Calculated properties

HSE06 gives Heusler NbNi2Ga (Fm-3m) a density of states within about 0.2 eV of the Fermi energy of 0.365 states/eV per atom and a Fermi-surface average of vF of 4.939 10⁵ m/s.

HSE06 predicts that the Hf-Zn compound Hf5Zn (P-62m, no. 189) has a density of states within about 0.2 eV of the Fermi energy of 0.436 states/eV per atom, a GH of 63.54 GPa, a Hill Young's modulus EH of 158.4 GPa, a C11 of 183.5 GPa, a C12 of 52.15 GPa and a C13 of 68.57 GPa.

MVS predicts that BaAgGe3 (barium silver germanide) (I4mm, no. 107) has a density of states within about 0.2 eV of the Fermi energy of 0.200 states/eV per atom.

AM05 gives the Nb-Cr-Ru compound Nb3CrRu4 (Im-3m, no. 229) a density of states within about 0.2 eV of the Fermi energy of 0.877 states/eV per atom, a spin polarisation of the electronic states near the Fermi level of 32.71 % and a highest spin moment of any atom of 2.827 μB.

rMS-RPBEl gives the Ta-Pd compound TaPd3 (Pmmn, no. 59) a density of states within about 0.2 eV of the Fermi energy of 0.524 states/eV per atom.

r²SCAN predicts that the Au-Cu-Zn compound AuCu2Zn (I4/mmm, no. 139) has a density of states within about 0.2 eV of the Fermi energy of 0.272 states/eV per atom, a Fermi-surface average of vF of 12.19 10⁵ m/s, a Drude plasma energy ħω_p averaged over directions of 8.851 eV, an in-plane Drude plasma frequency of 8.735 eV, an ωp ∥ c of 9.080 eV and a (ρλ)_avg over directions of 7.769 10⁻¹⁶ Ω m².

PBEsol gives Cu3Au-type TiIr3 a density of states within about 0.2 eV of the Fermi energy of 0.677 states/eV per atom and a Fermi-surface average of vF of 4.882 10⁵ m/s.

LDA predicts that ScHfCu2 (I4/mmm) has a density of states within about 0.2 eV of the Fermi energy of 1.225 states/eV per atom and a Fermi-surface average of vF of 2.555 10⁵ m/s.

r2SCAN+rVV10 gives YRu2SiP (I4mm, no. 107) a density of states within about 0.2 eV of the Fermi energy of 0.315 states/eV per atom.

r2SCAN+SOC gives Sc2FePd (P4/mmm) a density of states within about 0.2 eV of the Fermi energy of 0.236 states/eV per atom.

PBEsol predicts that Y3Sc3RhSi2 (P-62m) has a density of states within about 0.2 eV of the Fermi energy of 1.143 states/eV per atom, a GH of 44.15 GPa, a Hill Young's modulus EH of 112.7 GPa, a C11 of 131.9 GPa, a C12 of 53.80 GPa and a C13 of 65.67 GPa.

HSEsol predicts that MnP-type WP (uniaxial strain ∥ [100]: +2%) has a density of states within about 0.2 eV of the Fermi energy of 0.292 states/eV per atom.

PBEsol predicts that AgBaOH (P4/nmm) has a density of states within about 0.2 eV of the Fermi energy of 0.115 states/eV per atom.

rMS-RPBEl predicts that Sr2Cu2HgO2Se2 (I4/mmm) has a density of states within about 0.2 eV of the Fermi energy of 0.057 states/eV per atom.

PBEsol gives HfMoN2 (Pnnm) a density of states within about 0.2 eV of the Fermi energy of 0.416 states/eV per atom, a GH of 190.3 GPa, a Hill Young's modulus EH of 474.2 GPa, a ν (Hill average) of 0.246, a longitudinal acoustic velocity (polycrystalline average) of 6.946 km/s and a polycrystalline shear wave velocity of 4.033 km/s.

HSE06 predicts that TaMn4Ru (F-43m) has a density of states within about 0.2 eV of the Fermi energy of 0.466 states/eV per atom, a GH of 124.6 GPa, a Hill Young's modulus EH of 326.4 GPa, a C11 of 419.8 GPa, a C12 of 218.6 GPa and a C44 of 143.8 GPa.

HSE12s gives ZrHfRu (I4mm) a density of states within about 0.2 eV of the Fermi energy of 0.764 states/eV per atom and a Fermi-surface average of vF of 4.115 10⁵ m/s.

PBEsol gives Pt5InP (platinum indium phosphide) (P4/mmm, no. 123) a density of states within about 0.2 eV of the Fermi energy of 0.188 states/eV per atom.

rev-vdW-DF2 predicts that Mg2ScCu (F-43m) (on the lattice of Mg2ScPd) has a density of states within about 0.2 eV of the Fermi energy of 0.592 states/eV per atom and a Fermi-surface average of vF of 4.260 10⁵ m/s.

HSE06 predicts that SrCa2CuN (strontium calcium copper nitride) (P4/mmm, no. 123) has a density of states within about 0.2 eV of the Fermi energy of 0.475 states/eV per atom.

LDA predicts that the W-Rh-Al compound WRh2Al (P4/mmm, no. 123) (remark: doubtful: the average over energy may be far from the value at the Fermi level itself, and can even change the other way) has a density of states within about 0.2 eV of the Fermi energy of 0.320 states/eV per atom and a Fermi-surface average of vF of 5.843 10⁵ m/s.

PBEsol predicts that ordered TaHfGe0.5Si0.5 (P4mm, no. 99) has a density of states within about 0.2 eV of the Fermi energy of 0.622 states/eV per atom.

PBEsol gives stannite-type Cu2MnSnSe4 a density of states within about 0.2 eV of the Fermi energy of 0.216 states/eV per atom, a spin polarisation of the electronic states near the Fermi level of 8.40 % and a highest spin moment of any atom of 4.011 μB.

LDA predicts that ordered PtSSe0.5Te0.5 (Pm, no. 6) (under +1.5% shear between [010] and [100]) has a density of states within about 0.2 eV of the Fermi energy of 0.250 states/eV per atom.

vdW-DF3-opt2 gives In2AlP3 (indium aluminum phosphide) (P-3m1, no. 164) ((0001) plane strained biaxially by -3%) a density of states within about 0.2 eV of the Fermi energy of 0.507 states/eV per atom, a ΔE vs. the undeformed cell of 15.32 meV atom⁻¹ and an avg. in-plane stress (+ = tension) of -4.051 GPa.

LDA predicts that Heusler VRu2Si (at a pressure of 7.5 GPa) (remark: not the ground state) has a density of states within about 0.2 eV of the Fermi energy of 1.017 states/eV per atom, a Fermi-surface average of vF of 1.944 10⁵ m/s, a spin polarisation of the electronic states near the Fermi level of 37.69 % and a highest spin moment of any atom of 0.499 μB.

OFR2 predicts that the Sc-Ga compound ScGa2 (P6/mmm, no. 191) has a density of states within about 0.2 eV of the Fermi energy of 0.382 states/eV per atom and a Fermi-surface average of vF of 5.852 10⁵ m/s.

r2SCAN+rVV10 predicts that Zr2VB4 (zirconium vanadium boride) (Immm, no. 71) ((001) plane strained biaxially by +2.4%) has a density of states within about 0.2 eV of the Fermi energy of 0.478 states/eV per atom, a ΔE vs. the undeformed cell of 15.22 meV atom⁻¹ and an avg. in-plane stress (+ = tension) of 9.101 GPa.

HISS predicts that the Pt-Rh compound PtRh (P-6m2, no. 187) has a density of states within about 0.2 eV of the Fermi energy of 0.834 states/eV per atom and a Fermi-surface average of vF of 6.399 10⁵ m/s.

HSE06 predicts that W2Mo2Ru3Pt (Cmm2) has a density of states within about 0.2 eV of the Fermi energy of 0.729 states/eV per atom.

r²SCAN predicts that La2AsSe (P4/mmm) has a density of states within about 0.2 eV of the Fermi energy of 0.392 states/eV per atom and a Fermi-surface average of vF of 6.643 10⁵ m/s.

r²SCAN predicts that the Nb-Ir compound NbIr (P4/mmm, no. 123) (uniaxial strain ∥ [100]: -0.5%) has a density of states within about 0.2 eV of the Fermi energy of 0.771 states/eV per atom, a Fermi-surface average of vF of 6.454 10⁵ m/s, a ΔE vs. the undeformed cell of 0.485 meV atom⁻¹ and a uniaxial stress (tension positive) of -1.990 GPa.